First-principles data

Task: estimate the mBEEF result for the (110) surface plane of WMo2Co2 intermetallic (I4mm) (film 8.8 angstroms in thickness) (remark: doubtful: it includes the strain energy of another functional's geometry).
Answer: surface energy per unit area 2.91 J m-2

Task: estimate the DFT (PBEsol) result for the (10-10) surface plane of VRu3 intermetallic (P6_3/mmc) (film 14.0 angstroms in thickness).
Answer: surface energy per unit area 2.75 J m-2